Simulation summary

According to LAK on r²SCAN geometries, an O atom (bonded to 1 Ga and 2 Zn at 1.83 to 1.95 Å) in amorphous Ga-Zn mixed oxide with a molar Ga-to-Zn ratio of 2:1 (defect-free quenched configuration #2) (remark: such values missed their lab check; a learned potential made the glass) has a ¹⁷O NMR quadrupolar coupling parameter C_Q of 5.37 MHz.

At the scalar-relativistic r²SCAN level, an isolated system of one neutral chlorine atom and one neutral cesium atom (in the lowest electronic state located) shows an energy of the second-lowest electron configuration found relative to the lowest at r = 1.1 Å of 0.55 eV, an energy of the second-lowest electron configuration found relative to the lowest at r = 1.2 Å of 0.33 eV, an energy of the second-lowest electron configuration found relative to the lowest at r = 1.3 Å of 0.28 eV, an energy of the second-lowest electron configuration found relative to the lowest at r = 1.4 Å of 0.43 eV, an energy of the second-lowest electron configuration found relative to the lowest at r = 1.5 Å of 0.70 eV and an energy of the second-lowest electron configuration found relative to the lowest at r = 1.6 Å of 0.78 eV.

According to PBEsol ΔSCF on HSE06 geometries, an As atom (bonded to 1 H at 1.55 Å and 2 Ga at 2.47 to 2.52 Å; 0.7 Å into the GaAs from the interface) in a stack of Al$_{2}$O$_{3}$ on the As-terminated (001) face of GaAs (remark: atoms' shifts narrowly missed their lab check; one small model of the interface) has an As 3d binding energy shift relative to the average inside the GaAs layer of 0.19 eV, an initial-state component of the arsenic 3d chemical shift from the mean peak position inside the GaAs of -0.03 eV and a core-hole screening contribution to the As 3d shift with respect to the average line in the interior of the GaAs of 0.22 eV.

At the B2GP-PLYP-D3(BJ)//ωB97X-D3(BJ) level, electron-impact cracking of WHCl$_{4}$ gas to WHCl$_{3}$⁺ + Cl + 2e⁻ (remark: not checked against measurements) shows a thermochemical threshold E$_{th}$(0 K) of 11.10 eV.